DFT results

| Formula | Symmetry | Method | Result |
|---|---|---|---|
| La5ScMg6 | Cmmm | r2SCAN meta-GGA | mean net atomic charge of La from Bader analysis 0.61 e; mean net atomic charge of Sc from Bader analysis 0.85 e; mean net atomic charge of Mg from Bader analysis -0.65 e |
| TmPdGa | Pnma | r2SCAN meta-GGA | mean net atomic charge of Tm from Bader analysis 1.62 e; mean net atomic charge of Pd from Bader analysis -1.37 e; mean net atomic charge of Ga from Bader analysis -0.25 e |
| AgCuSe | Cm | r2SCAN meta-GGA | mean net atomic charge of Ag from Bader analysis 0.28 e; mean net atomic charge of Cu from Bader analysis 0.31 e; mean net atomic charge of Se from Bader analysis -0.59 e |
| CeCo9Ga4 | I4/mcm | r2SCAN meta-GGA | mean net atomic charge of Ce from Bader analysis 1.59 e; mean net atomic charge of Co from Bader analysis -0.19 e; mean net atomic charge of Ga from Bader analysis 0.02 e |
| Ta2FePdSn2 | I-42d | r2SCAN meta-GGA | mean net atomic charge of Ta from Bader analysis 1.20 e; mean net atomic charge of Fe from Bader analysis -0.92 e; mean net atomic charge of Pd from Bader analysis -1.44 e; mean net atomic charge of Sn from Bader analysis -0.02 e |
| TmPdAl | Pnma | r2SCAN meta-GGA | mean net atomic charge of Tm from Bader analysis 1.55 e; mean net atomic charge of Pd from Bader analysis -2.58 e; mean net atomic charge of Al from Bader analysis 1.02 e |
| CsRb3Cd2Ge2 | Pm | r2SCAN meta-GGA | mean net atomic charge of Cs from Bader analysis 0.65 e; mean net atomic charge of Rb from Bader analysis 0.71 e; mean net atomic charge of Cd from Bader analysis -0.24 e; mean net atomic charge of Ge from Bader analysis -1.14 e |
| C26H18Cl6FeN10S2 | P-1 | r2SCAN+rVV10 | mean net atomic charge of Fe from Bader analysis 1.36 e; mean net atomic charge of C from Bader analysis 0.24 e; mean net atomic charge of N from Bader analysis -0.88 e; mean net atomic charge of H from Bader analysis 0.11 e; mean net atomic charge of S from Bader analysis 0.16 e; mean net atomic charge of Cl from Bader analysis -0.18 e |
| NpAl3 | Pm-3m | r2SCAN meta-GGA | mean net atomic charge of Np from Bader analysis 0.52 e; mean net atomic charge of Al from Bader analysis -0.17 e |
| NiCoCrO4 | P4122 | r2SCAN+U | mean net atomic charge of Ni from Bader analysis 1.34 e; mean net atomic charge of Co from Bader analysis 1.61 e; mean net atomic charge of Cr from Bader analysis 1.89 e; mean net atomic charge of O from Bader analysis -1.21 e |
| RbCu3O2 | P-3m1 | r2SCAN meta-GGA | mean net atomic charge of Rb from Bader analysis 0.85 e; mean net atomic charge of Cu from Bader analysis 0.46 e; mean net atomic charge of O from Bader analysis -1.11 e |
| ZrInBi | P4/nmm | r2SCAN+rVV10 | mean net atomic charge of Zr from Bader analysis 1.06 e; mean net atomic charge of In from Bader analysis 0.05 e; mean net atomic charge of Bi from Bader analysis -1.11 e |
| CrFe3B2 | Fmm2 | r2SCAN meta-GGA | mean net atomic charge of Cr from Bader analysis 0.75 e; mean net atomic charge of Fe from Bader analysis 0.26 e; mean net atomic charge of B from Bader analysis -0.77 e |
| Ni14AlAs | P4/mmm | r2SCAN meta-GGA | mean net atomic charge of Ni from Bader analysis -0.13 e; mean net atomic charge of Al from Bader analysis 2.03 e; mean net atomic charge of As from Bader analysis -0.16 e |
| Nb4Ru5Al | P4/mmm | r2SCAN meta-GGA | mean net atomic charge of Nb from Bader analysis 1.18 e; mean net atomic charge of Ru from Bader analysis -1.31 e; mean net atomic charge of Al from Bader analysis 1.87 e |
| CsGa3I8 | C2/m | r2SCAN+rVV10 | mean net atomic charge of Cs from Bader analysis 0.86 e; mean net atomic charge of Ga from Bader analysis 0.90 e; mean net atomic charge of I from Bader analysis -0.45 e |
| Ti3Rh2Pd3 | P-62m | r2SCAN meta-GGA | mean net atomic charge of Ti from Bader analysis 1.50 e; mean net atomic charge of Rh from Bader analysis -1.23 e; mean net atomic charge of Pd from Bader analysis -0.68 e |
| BaIn3Sn | Imm2 | r2SCAN meta-GGA | mean net atomic charge of Ba from Bader analysis 1.31 e; mean net atomic charge of In from Bader analysis -0.23 e; mean net atomic charge of Sn from Bader analysis -0.61 e |
| NaCu4Sb2 | R-3m | r2SCAN meta-GGA | mean net atomic charge of Na from Bader analysis 0.85 e; mean net atomic charge of Cu from Bader analysis 0.01 e; mean net atomic charge of Sb from Bader analysis -0.44 e |
| Ba2Sr2Ga3 | C2/m | r2SCAN meta-GGA | mean net atomic charge of Ba from Bader analysis 0.99 e; mean net atomic charge of Sr from Bader analysis 1.19 e; mean net atomic charge of Ga from Bader analysis -1.46 e |
| Tl2AgMnBr5 | Cmc21 | r2SCAN+U+rVV10 | mean net atomic charge of Tl from Bader analysis 0.69 e; mean net atomic charge of Ag from Bader analysis 0.47 e; mean net atomic charge of Mn from Bader analysis 1.36 e; mean net atomic charge of Br from Bader analysis -0.64 e |
| ScZr2Zn6 | P6/mmm | r2SCAN meta-GGA | mean net atomic charge of Sc from Bader analysis 1.53 e; mean net atomic charge of Zr from Bader analysis 1.36 e; mean net atomic charge of Zn from Bader analysis -0.71 e |
| K2Na2HgP2 | R-3m | r2SCAN+rVV10 | mean net atomic charge of K from Bader analysis 0.74 e; mean net atomic charge of Na from Bader analysis 0.81 e; mean net atomic charge of Hg from Bader analysis -0.34 e; mean net atomic charge of P from Bader analysis -1.39 e |
| KOsH2Br8 | P-1 | r2SCAN+rVV10 | mean net atomic charge of K from Bader analysis 0.87 e; mean net atomic charge of Os from Bader analysis 1.28 e; mean net atomic charge of H from Bader analysis 0.21 e; mean net atomic charge of Br from Bader analysis -0.32 e |